Simulation summary

Within DFT-r2SCAN, SrBiCuS3 [P21/m] is found to have a static ε_r of 30.1. Mg2MnVO6 [P1] was studied in r²SCAN+U and HSE06, where its highest longitudinal piezoelectric constant e equals 2.82 C/m2, its maximum longitudinal piezoelectric strain coefficient equals 13.4 pC/N, its largest piezoelectric shear constant d equals 24.5 pC/N, its abs(d_h) equals 9.7 pC/N, its longitudinal g_max equals 59.6 mV m/N and its maximum thickness-mode electromechanical coupling coefficient k_t² equals 14.0 %.